The reaction C6H11* + H2 → C6H12 + H* at a full inhibitor layer of 3-hexyne (bound by hexyne + H* → C6H11*; 2.7 per nm²) on amorphous MoO3, OH coverage 4.1 nm⁻² (native MoOx model) (1.46 nm² surface unit cell, gas-phase pressure of 10 Pa) was studied in transition-state theory on HSE06-D3(BJ)//r2SCAN+rVV10 (remark: r2SCAN+rVV10 missed its lab check on layers' densities and losses; one patch of a glass that a learned potential made), where its Arrhenius activation energy at 250 °C, relative to the adsorbed state equals 1.73 eV, its log10 of the first-order rate constant for reaction of the adsorbed species, in s⁻¹, at 250 °C equals -4.4 and its log10 of the reactive sticking coefficient at 250 °C equals -18.0. Within transition-state theory on optB88-vdW//r2SCAN+rVV10, the reaction HfCp(NMe2)3 → C11H22HfN3* + H* (by C-H scission; HfCp(NMe2)3 = (cyclopentadienyl)tris(dimethylamido)hafnium) at a full inhibitor layer of 1-octanethiol (bound by OctSH → C8H17S* + ½ H2; 5.7 per nm²) on bare Ru(0001) (1.57 nm² cell, gas at 10 Pa) (remark: not checked against measurements; from a constrained structure, not a true saddle; the inhibitors move aside, over an unknown barrier; with estimated vibrations) is found to have an Arrhenius activation energy at 250 °C, relative to the adsorbed state of 8.00 eV, a log10 of the first-order rate constant for reaction of the adsorbed species, in s⁻¹, at 250 °C of -68.7 and a log10 of the reactive sticking coefficient at 250 °C of -82.0.